Computed values

beta-CuCNS (R3m) (+1.6% uniaxial strain along [11-20], other dimensions held) was studied in PBEsol, where its hole mass (harmonic mean over directions) equals 0.651 m_e, its energy relative to the unstrained cell equals 0.633 meV/atom and its uniaxial stress, positive in tension equals 0.941 GPa.
C<sub>10</sub>H<sub>8</sub>N<sub>6</sub> (P2<sub>1</sub>) (1.5 GPa) was studied in HSE06+D3 (remark: doubtful), where its hole mass (harmonic mean over directions) equals 8.844 m_e.
C<sub>2</sub>H<sub>9</sub>N<sub>11</sub>O<sub>8</sub> (C2/c) was studied in vdW-DF3-opt2, where its hole mass (harmonic mean over directions) equals 5.618 m_e.
ZnTiBr6 (R-3) was studied in MS-B86bl, where its hole mass (harmonic mean over directions) equals 0.712 m_e.
rhombohedral perovskite KNbO<sub>3</sub> was studied in SCAN+rVV10 (remark: doubtful), where its hole mass (harmonic mean over directions) equals 1.659 m_e.
B2 Ga2 In1 P5 (R3m) was studied in r2SCAN, where its hole mass (harmonic mean over directions) equals 0.330 m_e.
NaNbS2 (P-6m2) was studied in LDA+SOC, where its hole mass (harmonic mean over directions) equals 0.642 m_e.
Within LDA+U, Cs2 I6 Th1 (Fm-3m) (remark: doubtful) is found to have a hole mass (harmonic mean over directions) of 0.930 m_e.
C<sub>5</sub>H<sub>5</sub>BrClN (Pca2<sub>1</sub>) (0.5 GPa) was studied in HSE06+D3(BJ) (remark: doubtful), where its hole mass (harmonic mean over directions) equals 4.169 m_e.
Within PBEsol, Cs2 Cu1 K1 Rb2 Sb2 (R-3m) is found to have a hole mass (harmonic mean over directions) of 1.440 m_e.
Within PBEsol, ZnPb4SeTe4 (Imm2) (remark: doubtful: the gap is so narrow that the bands may be inverted) is found to have a hole mass (harmonic mean over directions) of 0.458 m_e.
Within r2SCAN, Al1 In4 P5 (I-4m2) is found to have a hole mass (harmonic mean over directions) of 0.222 m_e.
Within WC, Hf1 O6 Pb2 Ti1 (P4/mmm) is found to have a hole mass (harmonic mean over directions) of 0.426 m_e.
Ca1 Cu2 Ge1 Se4 (I-4) was studied in SOGGA (remark: doubtful), where its hole mass (harmonic mean over directions) equals 0.351 m_e.
Cd3Hg2ZnTe6 (Cm) was studied in r2SCAN, where its hole mass (harmonic mean over directions) equals 0.130 m_e.
Nb1 O5 Ta1 (Pm) ((001) in-plane biaxial strain of +0.8%) was studied in PBEsol (remark: doubtful), where its hole mass (harmonic mean over directions) equals 2.169 m_e.
Na2SnBr4 (Cmmm) was studied in SCAN+rVV10 (remark: doubtful), where its hole mass (harmonic mean over directions) equals 1.187 m_e.
Within PBEsol, Br6 Mn1 Ti1 (R-3) (remark: doubtful) is found to have a hole mass (harmonic mean over directions) of 0.572 m_e.
Within rev-vdW-DF2, CaS<sub>2</sub>C<sub>2</sub>O<sub>6</sub>H<sub>6</sub> (R-3) (at the lattice parameters of CaS<sub>2</sub>C<sub>2</sub>O<sub>6</sub>F<sub>6</sub>) (remark: doubtful) is found to have a hole mass (harmonic mean over directions) of 5.252 m_e.
Tl2SnF2Cl4 (C2/m) was studied in vdW-DF-cx, where its hole mass (harmonic mean over directions) equals 0.765 m_e.
ZnGa2Se4 (Fd-3m) was studied in AM05, where its hole mass (harmonic mean over directions) equals 0.548 m_e.
Ga1 In4 N6 Sc1 (P3) was studied in PBEsol, where its hole mass (harmonic mean over directions) equals 0.453 m_e.
C<sub>6</sub>H<sub>6</sub>N<sub>2</sub>O<sub>2</sub> (Pna2<sub>1</sub>) (4 GPa) was studied in r²SCAN+D3(BJ) (remark: doubtful), where its hole mass (harmonic mean over directions) equals 4.640 m_e.
C<sub>10</sub>H<sub>7</sub>F<sub>2</sub>N<sub>3</sub>O (P-1) (1 GPa) was studied in r²SCAN+rVV10 (remark: doubtful), where its hole mass (harmonic mean over directions) equals 1.953 m_e.